Simulation summary

alpha-quartz SiO2 [P3221], Mg-P pair (Mg_Si–P_Si) by DFT-HSE06 (remark: the host may rearrange around Mg_Si–P_Si(+1)) => M_tot (q = +1) 0 μ_B
indium gallium zinc oxide InGaZnO4 [P2/m], Si-Zn pair (Si_Ga–Zn_Ga), ordered alloy by DFT-HSE06 => M_tot (q = +1) 1 μ_B, M_tot (q = 0) 0 μ_B
hafnium oxide HfO2 [Pca21], Sc-Ta pair (Sc_Hf–Ta_Hf) by DFT-HSE06 (remark: some electrons of Sc_Hf–Ta_Hf(-6) may be the host's own; Sc_Hf–Ta_Hf(-6) may not be converged) => M_tot (q = -6) 0 μ_B
calcium fluoride CaF2 [Fm-3m], calcium divacancy (V_Ca–V_Ca) by DFT-HSE06 (remark: the host may rearrange around v_Ca–v_Ca(-1)) => M_tot (q = -1) 1 μ_B
anatase TiO2 [I41/amd], vacancy of O next to a vacancy of O by DFT-HSE06 => M_tot (q = +4) 0 μ_B
zinc-blende GaAs, C-vacancy pair (C_As–V_As) by DFT-HSE06 => M_tot (q = +2) 0 μ_B, M_tot (q = 0) 0 μ_B, M_tot (q = -2) 0 μ_B
α-Al2O3 [R-3c], C on Al's site by DFT-HSE06 => M_tot (q = +3) 2 μ_B, M_tot (q = +2) 1 μ_B, M_tot (q = +1) 0 μ_B, M_tot (q = 0) 1 μ_B, M_tot (q = -1) 0 μ_B
beta-Ga2O3, N-Li pair (N_O–Li_i) by DFT-HSE06 => M_tot (q = +2) 0 μ_B, M_tot (q = +1) 1 μ_B, M_tot (q = 0) 0 μ_B
wurtzite GaN, Cd-vacancy pair (Cd_Ga–V_Ga) by DFT-HSE06 (remark: Cd_Ga–v_Ga can rearrange into a lower defect) => M_tot (q = -2) 2 μ_B, M_tot (q = -3) 1 μ_B
monoclinic ZrO2 [P21/c], In atom occupying a Zr lattice site (In_Zr) by DFT-HSE06 (remark: the host may rearrange around In_Zr(+1)) => M_tot (q = +1) 2 μ_B
quartz-type GeO2, vacancy-H pair (V_Ge–H_i) by DFT-HSE06 (remark: v_Ge–H_i(-3) may not be converged; v_Ge–H_i can rearrange into a lower defect) => M_tot (q = -3) 0 μ_B
ZnTe [F-43m], N on Te's site next to P on Te's site by DFT-HSE06 => M_tot (q = -2) 0 μ_B
beta-Si3N4 [P63/m], C-O pair (C_N–O_N) by DFT-HSE06 (remark: C_N–O_N(-2) has rearranged away from the named sites; the host may rearrange around C_N–O_N(-2)) => M_tot (q = -2) 0 μ_B
wurtzite ZnO [P63mc], Mg-Sn pair (Mg_Zn–Sn_Zn) by DFT-HSE06 => M_tot (q = +2) 0 μ_B, M_tot (q = +1) 1 μ_B
HfSiO4 [I41/amd], Hf vacancy by DFT-HSE06 (remark: the host may rearrange around v_Hf(+2)) => M_tot (q = +2) 2 μ_B
4H-SiC, Ga-F pair (Ga_Si–F_i) by DFT-HSE06 => M_tot (q = 0) 0 μ_B, M_tot (q = -2) 0 μ_B
diamond cubic Si [Fd-3m], As-Ge pair (As_Si–Ge_Si) by DFT-HSE06 => M_tot (q = +1) 0 μ_B
hafnium zirconium oxide HfZrO4 [Pc], Al-Sr pair (Al_Zr–Sr_Hf), ordered alloy by DFT-HSE06 => M_tot (q = -3) 0 μ_B
rutile SnO2, Ta-vacancy pair (Ta_Sn–V_Sn) by DFT-HSE06 (remark: Ta_Sn–v_Sn can rearrange into a lower defect) => M_tot (q = -2) 1 μ_B, M_tot (q = -3) 0 μ_B
cubic Y2O3, N-vacancy pair (N_O–V_O) by DFT-HSE06 (remark: N_O–v_O(+6) has rearranged away from the named sites; N_O–v_O(+6) may not be converged) => M_tot (q = +6) 1 μ_B